First-principles data

PBEsol ΔSCF on r²SCAN+rVV10 geometries run on OH-terminated α-cristobalite SiO₂(101) bearing 4.9 single Si–OH groups per square nanometer, Si atom (in C2H7NSi; bonded to H and N, and to O of the surface) of the adsorbed product of the step O-SiH(NMe2)2* + H → O-SiH(NMe2)* + HNMe2 (earlier: SiH(NMe2)3 binds at O-H and loses NMe2 as HNMe2), coverage 0.61 per nm² (remark: its lab check passed, but had no case like this; the product may have lower forms) finished: core-level Si 2p3/2 binding energy (from the vacuum level of the adsorbate-free surface, calibrated to one measured line) = 107.61 eV, core-level Si 2p3/2 binding-energy shift (relative to the substrate's own line) = -0.80 eV
r²SCAN ΔSCF on r²SCAN+rVV10 geometries run on bare Si(100), with buckled dimers (p(2×2)), surface Si atom (bonded to 3 Si, and to N of the adsorbate; 0.2 Å below the adsorbate-free surface's top heavy atom) beside the adsorbed product of the step SiMe3(NMe2) → SiMe3* + NMe2*, coverage 0.85 per nm² (remark: its lab check passed, but had no case like this; the product may have lower forms) finished: core-level Si 2p3/2 binding energy (from the vacuum level of the adsorbate-free surface, calibrated to one measured line) = 104.69 eV, core-level Si 2p3/2 binding-energy shift (relative to the substrate's own line) = 0.44 eV, initial-state part of the Si 2p3/2 shift (relative to the substrate's own line) = 0.16 eV, final-state (screening) part of the Si 2p3/2 shift (relative to the substrate's own line) = 0.28 eV
PBEsol ΔSCF on r²SCAN+rVV10 geometries run on clean Si-Co-Si trilayer-terminated CoSi₂(111), Si atom (bonded to 2 F, and to Co and Si of the surface) of intact adsorbed SiF2, coverage 0.91 per nm² (remark: its lab check passed, but had no case like this) finished: core-level Si 2p3/2 binding energy (from the Fermi level, calibrated to one measured line) = 101.14 eV, core-level Si 2p3/2 binding-energy shift (relative to the substrate's own line) = 1.56 eV
RPBE ΔSCF on r²SCAN+rVV10 geometries run on bare NiSi(010), in the setting Pnma, whose b is the shortest axis, surface Si atom (bonded to 4 Ni and Si, and to I of the adsorbate; 0.1 Å above the adsorbate-free surface's top heavy atom) beside reacted SiH2I2 (split into SiH2 (on Ni and Si), I (on Ni) and I (on Si)), coverage 0.89 per nm² (remark: its lab check passed, but had no case like this; the thin slab distorts; the surface is metastable, as it has a lower form; other products may be lower) finished: core-level Si 2p3/2 binding energy (from the Fermi level, calibrated to one measured line) = 99.74 eV, core-level Si 2p3/2 binding-energy shift (relative to the substrate's own line) = 0.06 eV
r²SCAN ΔSCF on r²SCAN+rVV10 geometries run on β-Si₃N₄(0001) surface with 6.0 NH₂ and 6.0 NH groups per nm², Si atom (in ClH3NSi; bonded to H, N and Cl, and to N of the surface) of the adsorbed product of the step N-SiHCl2* + NH3 → N-SiHCl(NH2)* + HCl (earlier: SiHCl3 binds at N-H and loses Cl as HCl), coverage 0.67 per nm² (remark: its lab check passed, but had no case like this; the product may have lower forms) finished: core-level Si 2p3/2 binding energy (from the vacuum level of the adsorbate-free surface, calibrated to one measured line) = 106.10 eV, core-level Si 2p3/2 binding-energy shift (relative to the substrate's own line) = 1.43 eV, initial-state part of the Si 2p3/2 shift (relative to the substrate's own line) = 0.89 eV, final-state (screening) part of the Si 2p3/2 shift (relative to the substrate's own line) = 0.54 eV